| Crystal | Symmetry | System | experiment | Functional | Bulk modulus [GPa] |
|---|---|---|---|---|---|
| CsRbCl2 | P4/mmm | - | - | DFT (PBEsol) | 16 |
| SnCu2Sb | P-6m2 | - | - | PET-OMat-S (machine-learned potential) | 74 |
| Cu2InGaO4 | R-3m | - | - | DFT (PBEsol) | 145 |
| body-centered cubic K | - | under an applied pressure of 2 GPa | K (Im-3m) at ambient pressure: bulk modulus 3.12 GPa (298 K) | DFT (PBEsol) | 10 |
| ZrHfO4 | I4_1/a | - | - | DFT (PBEsol) | 198 |
| RuCoSi2 | P4/mmm | - | - | DFT (PBE) | 232 |
| β-cristobalite SiO2 | I-42d | - | SiO2 (amorphous, silica glass): bulk modulus 37 GPa | DFT (PBEsol) | 23 |
| NaLiNb2O6 | R3 | - | - | PET-OMAD-S (machine-learned potential) | 80 |
| CuAu-type InGaP2 | - | - | - | DFT (PBEsol) | 74 |
| Mg3TiB8 | P6/mmm | - | - | PET-OMAD-S (machine-learned potential) | 174 |
| NbWAlC | P6_3mc | - | - | MACE-MPA-0 (machine-learned potential) | 184 |
| PtAuCu6 | Fm-3m | - | - | DFT (PBE) | 154 |